First-principles data

When ordered SrZr0.5Ti0.5O3 in No. 87 is calculated with GGA-PBEsol, the crystal density is 5.339 g/cm3, the mean nearest-neighbor separation is 2.099 Å, the a is 5.619 Å, the c is 8.085 Å and the avg. NN distance at the Ti site (6 neighbors) is 1.961 Å. We ran GGA-PBEsol on Ga6P5As in No. 115 and found that its average volume per atom is 20.5 Å^3/atom. We ran MACE-MPA-0 (machine-learned potential) on SrTi2SnO6 in No. 123 and found that its lowest optical-branch frequency at the BZ center (negative for an imaginary mode) is -173.4 cm^-1. We ran SCAN on ordered AlAs0.25Sb0.75 in No. 121 (biaxial ε_∥ = +1.2%, (001) plane) and found that its effective mass of electrons is 0.22 m_e. We ran GGA-PBEsol on Pb3SnTe4 in No. 123 and found that its ΔH_f is -0.35 eV per atom. We ran GGA-PBE on Sc2InN3 in No. 139 (uniaxial strain ∥ [001]: -2.25%) and found that its lowest optical-branch frequency at the BZ center (negative for an imaginary mode) is 129.2 cm^-1. We ran PET-MAD-S 1.6 (machine-learned potential) on TiNbSi4 in Amm2 (remark: without LO-TO splitting) and found that its ω_max(Γ) is 458 cm^-1. When Zn4VN4 in No. 215 is calculated with LAK, the density of electronic states g(E) within roughly 0.2 eV on either side of the Fermi level is 0.223 states/eV per atom, the spin polarization around the Fermi energy is 100 % and the maximum local spin moment is 1.076 μ_B.